DFT results

According to r²SCAN+rVV10, orthorhombic CsLuHgTe₃ (space group Cmcm) has a volume of 35.8 Å³/atom.

According to r²SCAN, monoclinic Cu₃Au₄Al₂ (space group C2/m) has an elastic constant (C44) of 34.2 GPa, an elastic constant (C55) of 31.6 GPa, an elastic constant (C66) of 57.6 GPa, an elastic constant (C15) of 27.2 GPa, an elastic constant (C25) of -18.8 GPa and an elastic constant (C35) of -13.6 GPa.

According to r²SCAN, orthorhombic Ca₆PdAg₅ (space group Cmmm) has a colour CIELAB (L*) of 87, a colour CIELAB (a*) of -3, a colour CIELAB (b*) of 17 and a colour CIELAB (C*) of 18.

According to r²SCAN, cubic Y₁₂Ni₆Bi (space group Im3̄) has a theoretical band gap of 0.00 eV.

At the HSE06 level, triclinic HgAl₂Te₃Se (space group P1) shows a theoretical band gap of 1.98 eV.

At the r²SCAN level, tetragonal Ti₂NiIrCu₂Ga₂ (space group P4̄m2) shows a nearest neighbours (Cu–Ga) of 2.54 Å, a nearest neighbours (Ni–Ga) of 2.54 Å, a nearest neighbours (Ti–Cu) of 2.58 Å, a nearest neighbours (Ti–Ni) of 2.58 Å and a nearest neighbours (Ti–Ir) of 2.61 Å.

At the HSE06 level, K2PtCl6-type Cs₂RhCl₆ shows a theoretical band gap of 1.46 eV.

According to r²SCAN, Nb4AuAlC2 (space group P-6m2) has a volume of 14.8 Å³/atom.

At the r²SCAN level, orthorhombic La₂MgIr₂Al (space group Ibam) shows a states at Fermi level with spin-orbit coupling of 0.67 per eV per atom and a cohesive energy with spin-orbit coupling of 5.02 eV/atom.

According to r²SCAN, HfIr6Ga5 (space group Immm) has a volume of 14.4 Å³/atom.

At the r²SCAN+U level, Na6MnCl8 (space group Fm-3m) shows a field gradient Vzz (Na) of 0.23 ×10²¹ V/m², a field gradient's asymmetry (Na) of 0.55, a quadrupole coupling size (Na) of 0.568 MHz, a highest NQR line (Na) of 0.298 MHz and a field gradient Vzz (Mn) of 0.00 ×10²¹ V/m².

At the r²SCAN+U level, monoclinic Ba₂AcMoO₆ (space group P2₁/c) shows an effective density of valence states at 300 K of 2.2e+20 per cm³, a distance to the next valence band of its spin of 0.00 eV and a distance to the valence top of the other spin of 1.65 eV.